Compound & System & Method & Remark & Result \\
\hline
amorphous InGaZnO$_{4}$ (a-InGaZnO$_{4}$) & Ga atom (bonded to 4 O; 3.61 Å from the defect) at interstitial H (charge -1; as H on metal; nearest metals Ga at 1.7 Å, Zn at 1.7 Å, Zn at 2.7 Å, Ga at 3.3 Å and Ga at 3.3 Å) & DFT (r2SCAN) & such values missed their lab check; a learned potential made the glass; usually not the lowest form at this charge; includes a lasting rearrangement of the glass & quadrupole coupling C_Q of ⁷¹Ga 24.9 MHz; field-gradient asymmetry η 0.59 \\
non-crystalline La$_{2}$Si$_{2}$O$_{7}$ & reaction Si-O + H2 → Si-H + H-O of one molecule with one Si-O bond, for cleavage of an individual 1.63 Å Si–O bond chosen for a low-lying transition state, target Si bearing 4 O, departing O shared by 1 Si and 2 La at 99° and 124° to that bond & r²SCAN+rVV10 & a learned potential made the glass; other bonds change too; the highest of 2 saddles; rough, as the saddle's unstable mode wasn't resolved; includes a lasting rearrangement of the glass; a higher saddle may lie on the way & zero-point correction to the transition-state energy (relative to the free gas and the empty glass) 0.17 eV \\